First-principles data

We ran BEEF-vdW on Ti6CoCuRh4 (I4/mmm) and found that its density of states within about 0.4 eV of the Fermi energy is 1.207 states/eV per atom, its near-EF spin polarization is 8.36 % and its maximum local spin moment is 1.181 μB.

When CoGdGe₃ (Fmm2) is calculated with r2SCAN, the density of states within about 0.4 eV of the Fermi energy is 0.319 states/eV per atom, the near-EF spin polarization is -1.49 %, the highest Γ-point phonon frequency of the simulation cell is 315.0 cm⁻¹ and the maximum local spin moment is 7.075 μB.

We ran WC on Hg₇Se₅Te₂ (R-3m) (remark: doubtful) and found that its density of states within about 0.4 eV of the Fermi energy is 0.435 states/eV per atom.

We ran BEEF-vdW on Sn₃Ge₄ (R-3m) and found that its density of states within about 0.4 eV of the Fermi energy is 0.074 states/eV per atom.

When Ga₂NiCoGe₂ (P-4m2) is calculated with PBEsol, the density of states within about 0.4 eV of the Fermi energy is 0.571 states/eV per atom, the highest Γ-point phonon frequency of the simulation cell is 268.7 cm⁻¹ and the excess enthalpy over a mechanical mixture of P4/nmm CoGaGe and P4/nmm NiGaGe is 11.74 meV/atom.

We ran WC on Ga₅AlCo₄Pt₂ (I4/mmm) and found that its density of states within about 0.4 eV of the Fermi energy is 0.412 states/eV per atom.

We ran r2SCAN+SOC on MoV₂Te₆ (C2/m) and found that its density of states within about 0.4 eV of the Fermi energy is 0.466 states/eV per atom.

We ran optB88-vdW on RuMo (Pmmn) and found that its density of states within about 0.4 eV of the Fermi energy is 1.004 states/eV per atom.

We ran PBEsol+D3(BJ) on CdMgGe₄ (P2/m) and found that its density of states within about 0.4 eV of the Fermi energy is 0.273 states/eV per atom.

We ran LDA on Sb3AlP3As (Amm2) and found that its density of states within about 0.4 eV of the Fermi energy is 0.323 states/eV per atom.

When AuPd₃Ca₈ (P422) is calculated with SG4, the density of states within about 0.4 eV of the Fermi energy is 0.656 states/eV per atom.

We ran rSCAN on RuNiSrSi₂ (F222) and found that its density of states within about 0.4 eV of the Fermi energy is 0.394 states/eV per atom.